dimerized (100) face of Si0.5Ge0.5, each dimer carrying OH on its silicon atom and H on its germanium atom, with the OH groups zigzagging from side to side along the row, surface Ge atom (bonded to H, 2 Ge and Si; 1.5 Å below the surface's top heavy atom) | PBEsol ΔSCF on r2SCAN+rVV10 geometries (remark: one random arrangement of the alloy; a 3p hole stands in for the 3d one) | core-level Ge 3d5/2 binding energy (from the vacuum level, calibrated to one measured line) 33.52 eV | core-level Ge 3d5/2 binding-energy shift (relative to the substrate's own line) 0.15 eV